Sb monomer at a close-packed step on Ir(100)
functional: transition-state theory on RPBE with r²SCAN+rVV10's prefactor
remark: the same calculation in r2SCAN+rVV10 missed its lab check on barriers
edge-diffusion jump rate per path along the base of the step at 25 °C: 340 s⁻¹
edge-diffusion jump rate per path along the base of the step at 100 °C: 34000 s⁻¹
edge-diffusion jump rate per path along the base of the step at 250 °C: 6.5e+06 s⁻¹
edge-diffusion jump rate per path along the base of the step at 400 °C: 1.2e+08 s⁻¹

a single Cr adatom at an A step (with a square microfacet) of Co(0001)
functional: transition-state theory on RPBE
remark: the same calculation in r2SCAN+rVV10 missed its lab check on barriers; functionals disagree on its spin
edge-diffusion jump rate per path along the base of the step at 25 °C: 8.5e+07 s⁻¹
edge-diffusion jump rate per path along the base of the step at 100 °C: 7.1e+08 s⁻¹
edge-diffusion jump rate per path along the base of the step at 250 °C: 8e+09 s⁻¹
edge-diffusion jump rate per path along the base of the step at 400 °C: 3.1e+10 s⁻¹

single adatom of Pt at a step of type A (square microfacet) on Rh(111)
functional: transition-state theory on PBEsol
remark: the same calculation in r2SCAN+rVV10 missed its lab check on barriers
edge-diffusion jump rate per path along the base of the step at 25 °C: 3.3 s⁻¹
edge-diffusion jump rate per path along the base of the step at 100 °C: 850 s⁻¹
edge-diffusion jump rate per path along the base of the step at 250 °C: 470000 s⁻¹
edge-diffusion jump rate per path along the base of the step at 400 °C: 1.6e+07 s⁻¹

isolated Ni(ads) at step B (triangular microfacet) of Ag(111)
functional: transition-state theory on r²SCAN+rVV10
remark: this method missed its lab check on barriers
edge-diffusion jump rate per path along the base of the step at 25 °C: 1.2e+07 s⁻¹
edge-diffusion jump rate per path along the base of the step at 100 °C: 1.4e+08 s⁻¹
edge-diffusion jump rate per path along the base of the step at 250 °C: 2.2e+09 s⁻¹
edge-diffusion jump rate per path along the base of the step at 400 °C: 1e+10 s⁻¹

isolated Pt(ads) at step B (triangular microfacet) of Ti(0001)
functional: transition-state theory on RPBE with PBEsol's prefactor
remark: the same calculation in r2SCAN+rVV10 missed its lab check on barriers; only a scale, as the barrier is under 3 kT
edge-diffusion jump rate per path along the base of the step at 400 °C: 9.7e+10 s⁻¹

isolated Pt(ads) at step B (triangular microfacet) of Au(111)
functional: transition-state theory on PBEsol with r²SCAN+rVV10's prefactor
remark: the same calculation in r2SCAN+rVV10 missed its lab check on barriers; the adatom is metastable, as it's lower once it enters or rearranges the surface
edge-diffusion jump rate per path along the base of the step at 25 °C: 13 s⁻¹
edge-diffusion jump rate per path along the base of the step at 100 °C: 2300 s⁻¹
edge-diffusion jump rate per path along the base of the step at 250 °C: 840000 s⁻¹
edge-diffusion jump rate per path along the base of the step at 400 °C: 2.2e+07 s⁻¹

single adatom of Sn at a step of type A (square microfacet) on Hf(0001)
functional: transition-state theory on r²SCAN+rVV10 with PBEsol's prefactor
remark: this method missed its lab check on barriers; the slab's magnetism may be an artefact
edge-diffusion jump rate per path along the base of the step at 25 °C: 5.4e+06 s⁻¹
edge-diffusion jump rate per path along the base of the step at 100 °C: 7e+07 s⁻¹
edge-diffusion jump rate per path along the base of the step at 250 °C: 1.3e+09 s⁻¹
edge-diffusion jump rate per path along the base of the step at 400 °C: 6.7e+09 s⁻¹

Mo monomer at a close-packed step on V(110)
functional: transition-state theory on PBEsol
remark: the same calculation in r2SCAN+rVV10 missed its lab check on barriers; the adatom is metastable, as it's lower once it enters or rearranges the surface
edge-diffusion jump rate per path along the base of the step at 25 °C: 2.6e+08 s⁻¹
edge-diffusion jump rate per path along the base of the step at 100 °C: 1.6e+09 s⁻¹
edge-diffusion jump rate per path along the base of the step at 250 °C: 1.2e+10 s⁻¹
edge-diffusion jump rate per path along the base of the step at 400 °C: 3.9e+10 s⁻¹